First-principles data

Ru (space group P63/mmc), adsorbed atomic N on the (0001) surface, unreconstructed, with the A step (close-packed, with a square microfacet), on the vicinal (01-19) surface with terraces 10.5 Å wide on average, between A and B steps in turn, one N per 8.1 Å of step, with N at the step, in an fcc hollow, bonded to 1 Ru of the step's edge and 2 Ru of the terrace
functional: PBEsol
remark: not checked against measurements; on a coarse k-mesh; may be a saddle
energy above its best site at the step: 1.13 eV

Cu (space group Fm-3m), cleavage through a sheet of Hf on Cu sites in the (111) plane, 4.52 Hf per nm² or 1 per 4 primitive cells of the plane, neutral cell, cut between atomic planes 2.06 Å apart
functional: RPBE on rescaled r2SCAN geometries
remark: the same calculation in r2SCAN missed its lab check
change in the relaxed work of separation per Hf atom (its segregation energy from the crystal to the new surface, negative if it embrittles): -0.12 eV
relative change in the relaxed work of separation (from the pure crystal's): -3.7 %

monoclinic HfO2 (space group P21/c), interstitial H next to interstitial N, net spin 0 μB at charge +2 and 1 μB at charge +1, in a metastable form at charge +2
functional: HISS
remark: one charge is never the lowest (negative U); from an extrapolated curve; such values missed their lab check
relaxation energy (charge +1, from the geometry of charge +2): 5.69 eV

Co substituting for Ru at the Σ3 (111)[1-10] symmetric tilt grain boundary in CsCl-type RuAl, 3.24 solute atoms per nm²
functional: PBEsol
remark: the functionals differ on the solute's moment
magnetic moment of the Co solute: 0.00 μB

aqueous conversion of [Bi(H2O2)(OH)(H2O)4]²⁺ (distorted pentagonal pyramidal, singlet, ligand bound by 1 OH, protonated at O and coordinated O) to [Bi(HO2)(H2O)7]²⁺ (dodecahedral, singlet, ligand bound by 1 O, protonated at O), balanced by liquid water; ligand, in any protonation state: peroxide
functional: ωB97M-V/SMD//B3LYP-D4 with no outer waters
remark: not checked against measurements
standard Gibbs energy change at 25 °C: 8.9 kJ/mol

a-In–Ga–Zn–O with cation ratio In:Ga:Zn = 2:1:3, O atom (bonded to 1 In and 3 Zn; 3.37 Å from the defect) at an O vacancy (charge 0; the missing O was bonded to 2 In and 2 Zn; nearest metals Zn at 1.6 Å, In at 1.7 Å, In at 2.4 Å, Zn at 2.4 Å and Zn at 3.7 Å)
functional: r2SCAN
remark: such values missed their lab check; a learned potential made the glass
quadrupole coupling C_Q of ¹⁷O: -2.57 MHz
field-gradient asymmetry η: 0.31

the gas-phase dissociative ionization e⁻ + NbFCl3 → NbFCl2⁺ + Cl + 2 e⁻
functional: CCSD(T)//ωB97X-D3(BJ)
remark: not checked against measurements
thermochemical threshold energy at 0 K: 12.20 eV

wurtzite Al<sub>0.67</sub>Sc<sub>0.33</sub>N containing 16.7 at.% boron relative to total cations, film orientation (0001), -1% biaxial strain, Al<sub>24</sub>Sc<sub>16</sub>B<sub>8</sub>N<sub>48</sub> simulation cell, one quasi-random structure
functional: r2SCAN+rVV10
mean Born effective charge of Al (perpendicular to c): 2.64 e
mean Born effective charge of Al (along c): 2.78 e
mean Born effective charge of Sc (perpendicular to c): 3.19 e
mean Born effective charge of Sc (along c): 3.36 e
mean Born effective charge of B (perpendicular to c): 2.50 e
mean Born effective charge of B (along c): 2.18 e

MoSi<sub>2</sub> (space group I4/mmm, #139), Zr on Mo's site at the stacking fault on (110), displacement vector 1/4[1-11]
functional: r2SCAN
Bader charge of Zr (on the site nearest the fault plane): 1.20 e
distance from Zr to its nearest atom (on the site nearest the fault plane): 2.609 Å
Bader charge of Zr (far from the fault): 1.16 e
distance from Zr to its nearest atom (far from the fault): 2.634 Å
relaxation volume (far from the fault): 8.4 Å³

Cu<sub>2</sub>O(100) with bridging OH at an areal density of 5.6/nm², standing in for copper's native oxide, reaction O-H* + Ru(tmm)(CO)3 → O-Ru(CO)3(tmm·H)* (Ru(tmm)(CO)3 = tricarbonyl(trimethylenemethane)ruthenium) at a full inhibitor layer of 3-hexyne (bound by hexyne + H* → C6H11*; 2.8 per nm²), less one molecule per cell,, A = 1.43 nm², P = 10 Pa
functional: transition-state theory on rev-vdW-DF2//r2SCAN+rVV10
remark: not checked against measurements; with estimated vibrations
Arrhenius activation energy of the reaction from the adsorbed state (250 °C): 1.61 eV
log10 of the rate constant of the reaction from the adsorbed state in s⁻¹ (250 °C): -2.6
log10 of the reverse rate constant in s⁻¹ (250 °C): 6.5
log10 of the forward rate per site in s⁻¹, ignoring the reverse reaction (250 °C): -10.7

a-SiCN:H with 39 at.% H (modeled as Si<sub>36</sub>N<sub>22</sub>C<sub>28</sub>H<sub>54</sub>), reaction Si-H + H2 → Si-H + H2 of one molecule with one Si-H bond, for one reaction site picked to give a low-energy product, where H bonded to 1 Si is displaced from Si bonded to 1 H and 3 N, breaking a 1.46 Å bond
functional: rev-vdW-DF2 on r2SCAN+rVV10 geometries
remark: not checked against measurements; the glass is a bond-switching model
energy of the molecule beside the bond before it reacts (relative to the free gas and the empty glass): -0.01 eV

Ir(111) with one fcc-bound O atom per four top-layer Ir atoms (2×2 periodicity), N atom (bonded to 2 C and Sn; one of 2 alike) of intact adsorbed Sn(NMe2)4, surface concentration Γ = 0.98 nm⁻²
functional: RPBE ΔSCF on r2SCAN+rVV10 geometries
remark: its lab check passed, but had no case like this; partly dissociated, with a bond stretched by over 18%
core-level N 1s binding energy (from the Fermi level, calibrated to one measured line): 397.33 eV

elementary step *CHCHCHC → *CCHCHC + *H on the Si/Ti-terminated (131) facet of TiSi<sub>2</sub> (C54 structure, a < b < c)
functional: r2SCAN+rVV10//rev-vdW-DF2
remark: not checked against measurements
reaction energy (each species adsorbed separately): 0.62 eV

AlMe2Cl adsorbed on hydroxylated monoclinic ZrO2(-111), with 4.5 bridging OH per nm², adsorbed as the whole molecule, 0.75 per square nanometre
functional: HSE06-D3//r2SCAN+rVV10
remark: not checked against measurements; partly dissociated, with a bond stretched by over 18%; counts from the monomer, though the vapour can be largely dimers; a bond of the surface opens
adsorption energy (negative if bound): -3.07 eV

Mo(110), with half a layer of O in threefold hollows (2×1), surface Mo atom (bonded to 10 Mo, and to O and N of the adsorbate; 1.1 Å below the adsorbate-free surface's top heavy atom; Mo-Mo 2.63 to 3.20 Å, Mo-adsorbate O 2.02 Å, Mo-adsorbate N 2.14 Å) beside intact adsorbed NO, coverage 0.89 per nm²
functional: PBEsol ΔSCF on r2SCAN+rVV10 geometries
remark: a bond of the surface opens
core-level Mo 3d5/2 binding energy (from the Fermi level, calibrated to one measured line): 228.06 eV
core-level Mo 3d5/2 binding-energy shift (relative to the substrate's own line): 0.17 eV

low-density non-crystalline InGaZnO<sub>4</sub> (mass density 5.53 g/cm³), Zn atom (neighbours O at 1.87, 1.95 and 2.00 Å; nearest metal In at 3.02 Å; 2.02 Å from the defect) at an O vacancy (charge +1; the missing O was bonded to 2 In, 1 Ga and 1 Zn; nearest metals Ga at 1.7 Å, Zn at 2.0 Å, In at 2.5 Å, In at 2.9 Å and Ga at 3.2 Å)
functional: LAK on r2SCAN geometries
remark: a learned potential made the glass; this form is never the stable one in HSE06
net s spin on the atom (in its PAW sphere): 0.016 electrons
net p spin on the atom (in its PAW sphere): 0.024 electrons
net d spin on the atom (in its PAW sphere): 0.014 electrons